Simulation summary

SevenNet-0 (machine-learned potential) run on ordered Ta0.5Nb0.5Se4 in P422 finished: elastic stiffness c44 = 9.41 GPa, maximum phonon frequency at Γ (simulation cell) = 172.6 cm⁻¹
GGA-PBE run on ZnGeN2 in R3m finished: elastic stiffness c44 = 67.84 GPa
PET-MAD-S 1.6 (machine-learned potential) run on AgCuSn in I4/mmm finished: elastic stiffness c44 = 6.19 GPa, polycrystalline Poisson's ratio ν (Hill average) = 0.413, longitudinal acoustic velocity (polycrystalline average) = 3.344 km s⁻¹, transverse sound velocity v_t of the polycrystalline aggregate = 1.284 km s⁻¹, Debye temperature from elastic constants = 164.2 K
SevenNet-0 (machine-learned potential) run on ordered InP0.8As0.2 in R3m finished: elastic stiffness c44 = 25.31 GPa, polycrystalline Poisson's ratio ν (Hill average) = 0.286, empirically estimated Vickers hardness = 4.212 GPa
PET-OMat-S (machine-learned potential) run on Pd2HgTe3 in P-3m1 finished: elastic stiffness c44 = 16.27 GPa, maximum phonon frequency at Γ (simulation cell) = 197.6 cm⁻¹, polycrystalline Poisson's ratio ν (Hill average) = 0.347, longitudinal acoustic velocity (polycrystalline average) = 2.818 km s⁻¹, transverse sound velocity v_t of the polycrystalline aggregate = 1.363 km s⁻¹, Debye temperature from elastic constants = 154.8 K
PET-OMAD-S (machine-learned potential) run on MoGeSi in I4mm finished: elastic stiffness c44 = 142.4 GPa, polycrystalline Poisson's ratio ν (Hill average) = 0.196, longitudinal acoustic velocity (polycrystalline average) = 6.951 km s⁻¹, transverse sound velocity v_t of the polycrystalline aggregate = 4.275 km s⁻¹, Debye temperature from elastic constants = 582.4 K
PET-OMAD-S (machine-learned potential) run on Ta3Nb2C5 in R-3m finished: elastic stiffness c44 = 191.2 GPa, polycrystalline Poisson's ratio ν (Hill average) = 0.284
PET-OMat-S (machine-learned potential) run on TiRuNiAl in P4mm finished: elastic stiffness c44 = 78.61 GPa, polycrystalline Poisson's ratio ν (Hill average) = 0.288, longitudinal acoustic velocity (polycrystalline average) = 6.405 km s⁻¹, transverse sound velocity v_t of the polycrystalline aggregate = 3.497 km s⁻¹, Debye temperature from elastic constants = 487.0 K